Q: What does r²SCAN+rVV10 give for a shorted capacitor of polar (Pca21) Hf0.5Zr0.5O2 (001) between O-ended RuO2(100) electrodes (8 cation planes thick, ordered alloy, rutile RuO2 strained to fit the film, abrupt single-domain model, polarization counted from cubic fluorite, with 1/2 O removed and 1/2 N added for each outermost cation at its top interface, polarized toward the top interface, at the interface that the polarization points toward) (remark: not checked against measurements; an electrode reconstructed; the film became distorted at an interface; the film reconstructed here)?
A: The areal density of Zr(film)–O(electrode) contacts is 6.3 per nm², the minimum d(Zr–O) across the interface (film Zr, electrode O) is 2.02 Å, the average Zr–O contact length (Zr in the film, O in the electrode) is 2.15 Å, the areal density of O(film)–Ru(electrode) contacts is 3.8 per nm², the minimum d(O–Ru) across the interface (film O, electrode Ru) is 2.03 Å and the average O–Ru contact length (O in the film, Ru in the electrode) is 2.06 Å.